DFT results

| compound | space group | case | method | result |
|---|---|---|---|---|
| ordered Sn0.5Si0.5O2 | P2_1/c | - | r²SCAN | atomic volume 9.8 Å3/atom |
| B2O3 | Pbcn | temperature: 300, bands: hse06, doping: 19 | Boltzmann transport at a constant relaxation time (r²SCAN's bands fitted to HSE06's, with spin-orbit coupling) | S (n_e = 10¹⁹ cm⁻³, T = 300 K, constant τ) -237 μV K⁻¹; conductivity mass of electrons (n = 10¹⁹ cm⁻³, T = 300 K) 0.62 m₀; Fermi surface complexity factor at an electron concentration of 10¹⁹ cm⁻³ and 300 K 1.0; maximum n-type power factor at room temperature (τ = 10 fs) 3.3 μW/(cm K²); best-axis power factor S²σ at optimal electron doping at room temperature for a relaxation time of 10 fs 43.7 μW/(cm K²); n-type power factor anisotropy at room temperature (best-axis peak over worst-axis value at the same doping) 3.3 |
| CrMoF6 | R-3 | - | r²SCAN+U | maximum on-site magnetic moment 2.38 μ_B; magnetization 0.00 T; E(lowest non-FM order) − E(FM) -8 meV per magnetic atom |
| Cd3V2O8 | P2_1/c | temperature: 300 | r²SCAN | τ_4ph⁻¹/τ_tot⁻¹ for heat-carrying modes (r2SCAN-BTE, T = 300 K) 23.4 %; Λ at κ_cum/κ_L = 0.5 (r2SCAN phonon BTE, 300 K) 5.6 nm |
| B3N3H2 | P21/m | - | r²SCAN+rVV10 | net magnetic moment μ 0.00 Bohr magnetons per atom |
| Au2SbAsTe2 | Cc | temperature: 300 | Boltzmann equation in r²SCAN+rVV10 | isotropic average of the lattice thermal conductivity tensor at room temperature (Boltzmann transport, r2SCAN meta-GGA) 2.52 W/m·K; lowest directional κ_L at room temperature (r2SCAN, phonon BTE) 1.37 W/m·K; lattice thermal conductivity anisotropy ratio κ_max/κ_min at room temperature (BTE, r2SCAN) 2.45; ⟨Γ/ω⟩ (phonon BTE, r2SCAN, 300 K) 1.13 %; proportion of κ_L due to wave-like phonon tunnelling at room temperature (Boltzmann equation, r2SCAN) 2.14 % |
| NiAs-type PtBi | P63/mmc | - | Meep, on r²SCAN | image contrast of the mask's dense lines 93.1 %; reticle-induced offset in best focus between two pitches 11.3 nm |
| Mg5Zn2Se7 | P3m1 | - | r²SCAN+rVV10 | net magnetic moment μ 0.00 Bohr magnetons per atom |
| MgHf3C2N2 | R-3m | - | r²SCAN | bulk modulus 215 GPa |
| Cs2Ba3O(031) | Pmmn | - | r²SCAN | surface energy γ 0.15 J/m2 |
| Cu2ZnBeTe4 | I-42m | spin-orbit: if heavy | the bands' velocities (r²SCAN, with PBEsol's spin-orbit correction) | unscreened plasma frequency ω_p from the r²SCAN functional 3.35 eV |
| Sn2SbO6(210) | P4_2/mnm | - | r²SCAN+rVV10 | surface energy γ 1.02 J/m2 |
| K4NaGaV4O14 | P-4 | - | r²SCAN+U | atomic volume 17.2 Å3/atom |
| RbCrN2 | Fd-3m | - | r²SCAN | net magnetic moment μ 0.24 Bohr magnetons per atom |
| BaAgScTe3 | Cmcm | - | r²SCAN | atomic volume 31.0 Å3/atom |
| Cu2HgSiTe4 | Pmn2_1 | - | r²SCAN's bands fitted to HSE06's (with spin-orbit coupling) | HSE06+SOC band gap of the bands used 0.73 eV |